Formula & System & Functional & Remark & Result \\
\hline
amorphous Hf2Si2O5N2 network & one H2O molecule, diffusion bottleneck in a single cell, its center 1.18 Å from the closest atom of the guest-free glass, closest contact d(H–O) = 1.79 Å & transition-state theory on r²SCAN+rVV10 & not checked against measurements; a learned potential made the glass; bonds of the glass change; for the intact gas, which may also react with the glass; the gas reacts beyond the saddle; uncertain by an order of magnitude or more; a real film may be far more permeable & log10(P in mol/m/s/Pa) for the given cell, dilute-gas regime, 200 °C -39.9; log10(P in mol/m/s/Pa) for the given cell, dilute-gas regime, 400 °C -32.9; log10(P in mol/m/s/Pa) for the given cell, dilute-gas regime, 900 °C -25.8 \\
amorphous As2Se3 & one CH4 molecule, at one cell's bottleneck, centred 2.43 Å from the nearest atom of the undisturbed glass, closest contact H to Se 2.44 Å & transition-state theory on r²SCAN+rVV10 & not checked against measurements; a learned potential made the glass; a lower path may be missing; uncertain by an order of magnitude or more; a real film may be far more permeable & log10(P in mol/m/s/Pa) for the given cell, dilute-gas regime, 25 °C -29.1; log10(P in mol/m/s/Pa) for the given cell, dilute-gas regime, 200 °C -23.8; log10(P in mol/m/s/Pa) for the given cell, dilute-gas regime, 400 °C -21.1 \\
SiOₓ (amorphous, x = 1.75, cell formula Si40O70) & one HF molecule, at one cell's bottleneck, in a ring of 8 Si and 7 O atoms, centred 2.09 Å from the nearest atom of the undisturbed glass, closest contact H to O 1.57 Å & transition-state theory on r²SCAN+rVV10 & not checked against measurements; the glass is a bond-switching model; may hold only below about 10^3 Pa; one of the path's saddles is unconfirmed, so the barrier may be too low; uncertain by an order of magnitude or more; a real film may be far more permeable & log10(P in mol/m/s/Pa) for the given cell, dilute-gas regime, 25 °C -18.8 \\
amorphous HfAl2O5 network & one triplet O2 molecule & transition-state theory on PBE0-D3(BJ) on r²SCAN+rVV10 geometries & not checked against measurements; a learned potential made the glass; the search can miss sites where the gas takes an electron or reacts; for the intact gas, which may also react with the glass; uncertain by an order of magnitude or more; a real film may be far more permeable; in some cells the gas is partly an ion, which semilocal DFT favours, or the barrier is only a lower bound for its path, or a lower path may be missing, or some of the gas's spin passes to the glass, or one of the path's saddles is unconfirmed, so the barrier may be too low, or what the saddle joins is unconfirmed, or the top is approximate, as no saddle converged, or another electronic state may be lower & log₁₀[P/(mol m⁻¹ s⁻¹ Pa⁻¹)] for the dilute gas at 25 °C, 5-cell median -84.3; log₁₀[P/(mol m⁻¹ s⁻¹ Pa⁻¹)] for the dilute gas at 200 °C, 5-cell median -59.1; log₁₀[P/(mol m⁻¹ s⁻¹ Pa⁻¹)] for the dilute gas at 400 °C, 5-cell median -46.2 \\
amorphous MgSiO3 network & one H2O molecule, diffusion bottleneck in a single cell, its center 1.51 Å from the closest atom of the guest-free glass, closest contact d(H–O) = 1.69 Å & transition-state theory on r²SCAN+rVV10 & not checked against measurements; a learned potential made the glass; for the intact gas, which may also react with the glass; the gas reacts beyond the saddle; one of the path's saddles is unconfirmed, so the barrier may be too low; a lower path may be missing; the top is approximate, as no saddle converged; uncertain by an order of magnitude or more; a real film may be far more permeable & log10(P in mol/m/s/Pa) for the given cell, dilute-gas regime, 200 °C -33.2; log10(P in mol/m/s/Pa) for the given cell, dilute-gas regime, 400 °C -28.1; log10(P in mol/m/s/Pa) for the given cell, dilute-gas regime, 900 °C -22.8 \\
amorphous TiSi2O6 network & one Xe atom, at one cell's bottleneck, in a ring of 4 Ti, 4 Si and 8 O atoms, centred 1.49 Å from the nearest atom of the undisturbed glass, closest contact Xe to O 2.76 Å & transition-state theory on r²SCAN+rVV10 & not checked against measurements; a learned potential made the glass; bonds of the glass change; uncertain by an order of magnitude or more; a real film may be far more permeable & log10(P in mol/m/s/Pa) for the given cell, dilute-gas regime, 25 °C -64.0; log10(P in mol/m/s/Pa) for the given cell, dilute-gas regime, 200 °C -45.7; log10(P in mol/m/s/Pa) for the given cell, dilute-gas regime, 400 °C -36.4; log10(P in mol/m/s/Pa) for the given cell, dilute-gas regime, 900 °C -27.1 \\
amorphous SnO2 network & one H2O molecule & transition-state theory on r²SCAN on r²SCAN+rVV10 geometries & not checked against measurements; a learned potential made the glass; may hold only below about 10^3 Pa; for the intact gas, which may also react with the glass; may be too low, as a cell with no path isn't counted; uncertain by an order of magnitude or more; a real film may be far more permeable; in some cells the barrier is only a lower bound for its path & log₁₀ P in mol/(m·s·Pa) at 25 °C (dilute gas, median over one cell) -64.6 \\
low-density a-SiO2 & one NO molecule & transition-state theory on r²SCAN+rVV10 & not checked against measurements; the glass is a bond-switching model; the search can miss sites where the gas takes an electron or reacts; uncertain by an order of magnitude or more; a real film may be far more permeable; in some cells what the saddle joins is unconfirmed, or the top is approximate, as no saddle converged & log₁₀[P/(mol m⁻¹ s⁻¹ Pa⁻¹)] for the dilute gas at 25 °C, 5-cell median -11.2; log₁₀[P/(mol m⁻¹ s⁻¹ Pa⁻¹)] for the dilute gas at 200 °C, 5-cell median -12.1; log₁₀[P/(mol m⁻¹ s⁻¹ Pa⁻¹)] for the dilute gas at 400 °C, 5-cell median -12.5; log₁₀[P/(mol m⁻¹ s⁻¹ Pa⁻¹)] for the dilute gas at 900 °C, 5-cell median -12.8 \\
amorphous CaMgSi2O6 network & one N2 molecule & transition-state theory on r²SCAN+rVV10 & not checked against measurements; a learned potential made the glass; uncertain by an order of magnitude or more; a real film may be far more permeable; in some cells a lower path may be missing & log₁₀[P/(mol m⁻¹ s⁻¹ Pa⁻¹)] for the dilute gas at 25 °C, 5-cell median -48.8; log₁₀[P/(mol m⁻¹ s⁻¹ Pa⁻¹)] for the dilute gas at 200 °C, 5-cell median -36.4; log₁₀[P/(mol m⁻¹ s⁻¹ Pa⁻¹)] for the dilute gas at 400 °C, 5-cell median -30.1; log₁₀[P/(mol m⁻¹ s⁻¹ Pa⁻¹)] for the dilute gas at 900 °C, 5-cell median -23.6 \\
amorphous Ga2O3 network & one Kr atom, at one cell's bottleneck, in a ring of 6 Ga and 6 O atoms, centred 1.69 Å from the nearest atom of the undisturbed glass, closest contact Kr to O 2.55 Å & transition-state theory on r²SCAN+rVV10 & not checked against measurements; a learned potential made the glass; bonds of the glass change; uncertain by an order of magnitude or more; a real film may be far more permeable & log10(P in mol/m/s/Pa) for the given cell, dilute-gas regime, 25 °C -91.8; log10(P in mol/m/s/Pa) for the given cell, dilute-gas regime, 200 °C -63.3; log10(P in mol/m/s/Pa) for the given cell, dilute-gas regime, 400 °C -48.8 \\